Q: What does PET-MAD-S 1.6+D3(BJ) (machine-learned potential) give for Bi₄SSeTe₄ (C2/m) (at 6 gigapascals)?
A: The volume per atom is 28.3 A^3/atom.

Q: What does HSE03 give for Al$_2$PCl (P$\bar{6}$m2)?
A: The computed direct band gap is 1.305 eV.